{"formula": "La-Hf-Ga compound LaHf₂Ga₂", "sg": "I4/mmm, tetragonal", "xc": "PBEsol", "electronic density of states near the Fermi level (within about 0.2 eV) [states/eV per atom]": 1.135}
{"formula": "W2MoCr", "sg": "Fm-3m", "xc": "r2SCAN", "electronic density of states near the Fermi level (within about 0.2 eV) [states/eV per atom]": 0.451, "mean Fermi velocity ⟨v_F⟩ [10⁵ m/s]": 4.121, "shear modulus (VRH average) [GPa]": 142.8, "Hill Young's modulus E_H [GPa]": 369.0, "C11 [GPa]": 532.8, "C12 [GPa]": 176.4}
{"formula": "zirconium cobalt phosphide ZrCo₂P₂", "sg": "P3̄m1, trigonal", "xc": "LDA", "electronic density of states near the Fermi level (within about 0.2 eV) [states/eV per atom]": 0.845}
{"formula": "calcium palladium aluminum germanide CaPdAlGe", "sg": "R3m, rhombohedral", "xc": "r2SCAN", "electronic density of states near the Fermi level (within about 0.2 eV) [states/eV per atom]": 0.509, "mean Fermi velocity ⟨v_F⟩ [10⁵ m/s]": 5.190, "direction-averaged Drude plasma frequency [eV]": 4.702, "free-carrier plasma energy in the ab plane [eV]": 4.913, "Drude plasma energy ħω_p along the c axis [eV]": 4.248, "direction-averaged ρλ [10⁻¹⁶ Ω m²]": 13.64}
{"formula": "Ga₄InN₂As₃", "sg": "R3m, rhombohedral", "xc": "HSE06", "electronic density of states near the Fermi level (within about 0.2 eV) [states/eV per atom]": 0.054}
{"formula": "Ta-Mo compound Ta₃Mo₅", "sg": "Fmmm, orthorhombic", "xc": "r2SCAN", "electronic density of states near the Fermi level (within about 0.2 eV) [states/eV per atom]": 0.493}
{"formula": "Y-Pt-Pd compound Y₂PtPd", "sg": "Fm3̄m, cubic", "xc": "LDA+SOC", "electronic density of states near the Fermi level (within about 0.2 eV) [states/eV per atom]": 0.588, "mean Fermi velocity ⟨v_F⟩ [10⁵ m/s]": 6.079}
{"formula": "Ru-Ir compound RuIr₂", "sg": "P3̄m1, trigonal", "xc": "HSE06", "electronic density of states near the Fermi level (within about 0.2 eV) [states/eV per atom]": 0.674, "mean Fermi velocity ⟨v_F⟩ [10⁵ m/s]": 8.065}
{"formula": "Sr-Cu compound SrCu₂", "sg": "Fd3̄m, cubic", "xc": "PBEsol", "electronic density of states near the Fermi level (within about 0.2 eV) [states/eV per atom]": 0.655}
{"formula": "full-Heusler VGaFe₂", "xc": "LDA", "electronic density of states near the Fermi level (within about 0.2 eV) [states/eV per atom]": 0.158, "mean Fermi velocity ⟨v_F⟩ [10⁵ m/s]": 2.323}
{"formula": "Mn-Rh compound MnRh₂", "sg": "C2/m, monoclinic", "case": "fixed MnPd₂ cell", "xc": "r2SCAN+rVV10", "electronic density of states near the Fermi level (within about 0.2 eV) [states/eV per atom]": 1.083, "spin polarisation near the Fermi level [%]": 36.97, "highest spin moment of any atom [μ_B]": 4.027}
{"formula": "NaCl-type ZnSe", "case": "+3% (001) biaxial strain, out-of-plane dimension fixed", "xc": "mBEEF", "electronic density of states near the Fermi level (within about 0.2 eV) [states/eV per atom]": 0.312, "mean Fermi velocity ⟨v_F⟩ [10⁵ m/s]": 3.693, "energy relative to the unstrained structure [meV/atom]": 25.19, "half-trace of the in-plane stress tensor (compression negative) [GPa]": 5.398}
{"formula": "η-Sn₄Au", "sg": "Ccce, orthorhombic", "case": "+1.6% uniaxial strain parallel to [001]", "xc": "MS0", "electronic density of states near the Fermi level (within about 0.2 eV) [states/eV per atom]": 0.429}
{"formula": "Zr2VAl3", "sg": "R-3m", "case": "+1.2% uniaxial strain along [0001]", "xc": "TM", "electronic density of states near the Fermi level (within about 0.2 eV) [states/eV per atom]": 0.875, "spin polarisation near the Fermi level [%]": -7.79, "highest spin moment of any atom [μ_B]": 0.640}
{"formula": "AgCu2Al4", "sg": "I4/mmm", "xc": "PBEsol", "electronic density of states near the Fermi level (within about 0.2 eV) [states/eV per atom]": 0.309}
{"formula": "NiCu3Ag2", "sg": "P-3m1", "case": "+2% uniaxial strain along [0001]", "xc": "PBEsol", "electronic density of states near the Fermi level (within about 0.2 eV) [states/eV per atom]": 0.469, "energy relative to the unstrained structure [meV/atom]": 3.074, "uniaxial stress (+ tensile, − compressive) [GPa]": 3.420}